DFT results

PBEsol predicts that Ca3Hf3Cd2C2 (P-4m2) (+3% biaxial strain in the (001) plane, other dimensions held) (remark: doubtful: the average over energy may be far from the value at the Fermi level itself, and can even change the other way) has a near-Fermi-level density of states (DOS, window half-width ≈ 0.2 eV) of 0.855 states/eV per atom. PBEsol predicts that Sr3Nb2TiO9 (P-3m1) (+0.75% uniaxial strain along [0001]) has a length of lattice vector a of 5.612 Å, a unit cell dimension c of 6.947 Å, a mass density of 5.614 g/cm³, a mean nearest-neighbour (NN) spacing of 2.147 Å, a shortest O–neighbor distance in the first coordination shell of 1.974 Å and a distance from O to its farthest first-shell neighbor of 2.010 Å. r²SCAN gives TiMoCSi (R3m) a length of lattice vector a of 3.074 Å, a unit cell dimension c of 19.14 Å, a mass density of 5.850 g/cm³ and a mean nearest-neighbour (NN) spacing of 2.245 Å. PET-MAD-S 1.6 (machine-learned potential) gives Sc2InN3 (I4/mmm) (-1.5% biaxial strain in the (001) plane) a ΔE vs. the undeformed cell of 6.459 meV per atom and a mean biaxial stress (tension positive) of -6.099 GPa. EAM (force field) gives AlAg (R-3m) (remark: doubtful: it relaxed to a cell whose proportions differ from the given one's by over 8%) a Voigt–Reuss–Hill shear modulus of 31.62 GPa, a Hill Young's modulus E_H of 86.52 GPa, a relative total energy (P4/mmm phase taken as zero) of -22.88 meV per atom, a Poisson's ratio (Voigt–Reuss–Hill average) of 0.368, a longitudinal sound velocity v_l (polycrystalline) of 4.746 km/s and a shear sound speed (polycrystalline) of 2.168 km/s. PBE predicts that Mo4AlSe8 (F-43m) has a largest single-site spin moment (m_max) of 0.000 Bohr magnetons. PBEsol predicts that Mg2ZnO3 (P-3m1) (+1.5% biaxial strain in the (0001) plane, other dimensions held) has a static k value of 15.9. rVV10 predicts that Ga4TeSe3 (P3m1) (+2.25% uniaxial strain along [11-20], other dimensions held) has a mean nearest-neighbour (NN) spacing of 2.529 Å, a shortest Te–neighbor distance in the first coordination shell of 2.663 Å and a distance from Te to its farthest first-shell neighbor of 2.671 Å.